compound, system, functional, remark, result
chlorine at the (10-11)[1-210] symmetric tilt grain boundary in hcp ruthenium, one solute atom per 0.66 nm², RPBE, only its sign in r2SCAN was checked against measurements, "effect of solute on work of separation, per solute atom, Rice-Wang (positive = cohesion-enhancing, negative = embrittling), ground-state solute site on either fracture surface -5.60 eV"
F segregant at the Σ3 (111)[1-10] STGB in bcc Mo, one solute atom per 0.69 nm², RPBE, only its sign in r2SCAN was checked against measurements, "effect of solute on work of separation, per solute atom, Rice-Wang (positive = cohesion-enhancing, negative = embrittling), ground-state solute site on either fracture surface -3.45 eV"
F at the Σ3 (112)[1-10] symmetric tilt grain boundary in fcc Cu, one solute atom per 0.63 nm², RPBE, only its sign in r2SCAN was checked against measurements, "effect of solute on work of separation, per solute atom, Rice-Wang (positive = cohesion-enhancing, negative = embrittling), ground-state solute site on either fracture surface -2.22 eV"
Sn substituting for Si at the (110) twin boundary in MnP-type NiSi, one solute atom per 0.68 nm², RPBE, not checked against measurements; the fracture surfaces are metastable, "effect of solute on work of separation, per solute atom, Rice-Wang (positive = cohesion-enhancing, negative = embrittling), ground-state solute site on either fracture surface -1.57 eV"
O interstitial at the (211) twin boundary of C11b-type WSi2, one solute atom per 0.85 nm², RPBE, not checked against measurements, "Rice-Wang change in work of separation per solute atom, solute left in its as-cleaved position (negative if embrittling) -2.30 eV"
Rh (fcc) sigma-7 (321)[-111] symmetric tilt grain boundary with Al solute, one solute atom per 0.81 nm², RPBE, only its sign in r2SCAN was checked against measurements, "effect of solute on work of separation, per solute atom, Rice-Wang (positive = cohesion-enhancing, negative = embrittling), ground-state solute site on either fracture surface -0.13 eV"
interstitial N at the (211) twin boundary in C11b MoSi2, one solute atom per 0.85 nm², RPBE, not checked against measurements, "Rice-Wang change in work of separation per solute atom, solute left in its as-cleaved position (negative if embrittling) -1.37 eV"
sulfur at the coincidence-lattice interface between Cu(111) and the C-terminated (-1-1-1) face of cubic 3C-SiC, "one solute atom per 0.72 nm², matched at 13:9 surface cells, rotated by 13.9°, SiC strained by -1.4% and -1.4%", DFT-PBEsol, "the same calculation in r2SCAN missed its lab check; an idealized interface, with no sites tried inside the SiC", "Rice-Wang strengthening energy per solute atom (positive = strengthening, negative = embrittling), solute remaining on the Cu surface -0.98 eV"
F in an interstitial position at the (101) twin GB of C54 TiSi2, "one solute atom per 0.80 nm², with a the shortest axis and c the longest", RPBE, not checked against measurements, "Rice-Wang change in work of separation per solute atom, solute left in its as-cleaved position (negative if embrittling) -4.10 eV"
interstitial C at the coincidence interface of Si-terminated CoSi2(111) with two sheets of graphene, "one solute atom per 1.10 nm², matched at 3:7 surface cells, rotated by 10.9°, graphene strained by 0.1% and 0.1%", r2SCAN+rVV10, "the same calculation in r2SCAN missed its lab check; an idealized interface, with no sites tried inside the graphene", Rice-Wang strengthening energy per solute atom (negative if embrittling) with the solute on the graphene fracture surface 4.82 eV; change in the work of separation per area (solute on the graphene fracture surface) 0.70 J/m²
Si_Al substitutional defect at the (112) symmetric [1-10]-tilt grain boundary in θ-CuAl2, one solute atom per 0.83 nm², RPBE, not checked against measurements; the fracture surfaces are metastable, "effect of solute on work of separation, per solute atom, Rice-Wang (positive = cohesion-enhancing, negative = embrittling), ground-state solute site on either fracture surface -0.67 eV"
interfacial C in the Cu(111)/bcc-Ta(110) coincidence-lattice supercell, "one solute atom per 0.78 nm², matched at 14:10 surface cells, rotated by 10.2°, Ta strained by 3.1% and -2.7%", DFT-PBEsol, "the same calculation in r2SCAN missed its lab check; an idealized interface, with no sites tried inside the Ta; the conductor would break within itself first", "Rice-Wang strengthening energy per solute atom (positive = strengthening, negative = embrittling), solute remaining on the Ta surface -0.46 eV"
"Al3Sc (L12, Cu3Au structure type), Σ5 (210)[001] symmetric tilt GB, Mo on Sc site", one solute atom per 1.12 nm², DFT-PBEsol, not checked against measurements, "effect of solute on work of separation, per solute atom, Rice-Wang (positive = cohesion-enhancing, negative = embrittling), ground-state solute site on either fracture surface -0.22 eV"
interfacial O in the Cu(111)/TaN(111) coincidence cell (rocksalt TaN terminated by Ta), "one solute atom per 0.72 nm², matched at 13:9 surface cells, rotated by 13.9°, TaN strained by -2.3% and -2.3%", DFT-PBEsol, "the same calculation in r2SCAN missed its lab check; an idealized interface, with no sites tried inside the TaN; the partner has distorted; the conductor would break within itself first", "effect of solute on work of separation, per solute atom, Rice-Wang (positive = cohesion-enhancing, negative = embrittling), TaN-side fracture surface carrying the solute -2.92 eV"
interstitial C at the coincidence interface of C54 TiSi2(001) with Si-terminated 3C-SiC(111), "one solute atom per 0.59 nm², matched at 3:7 surface cells, rotated by 10.7°, SiC strained by 1.6% and 1%, with a the shortest axis and c the longest", DFT-PBEsol, "the same calculation in r2SCAN missed its lab check; an idealized interface, with no sites tried inside the SiC; includes a transfer of charge that parted faces wouldn't have", "effect of solute on work of separation, per solute atom, Rice-Wang (positive = cohesion-enhancing, negative = embrittling), SiC-side fracture surface carrying the solute -0.05 eV"
interstitial H at the Σ7 (321)[-111] symmetric tilt grain boundary in CsCl-type RuAl, one solute atom per 1.00 nm², RPBE, not checked against measurements, "effect of solute on work of separation, per solute atom, Rice-Wang (positive = cohesion-enhancing, negative = embrittling), ground-state solute site on either fracture surface -0.61 eV"
Ag-for-Ni substitution at the Σ5 (310)[001] symmetric tilt grain boundary in NiAl of CsCl type, one solute atom per 0.78 nm², DFT-PBEsol, not checked against measurements, "effect of solute on work of separation, per solute atom, Rice-Wang (positive = cohesion-enhancing, negative = embrittling), ground-state solute site on either fracture surface -1.11 eV"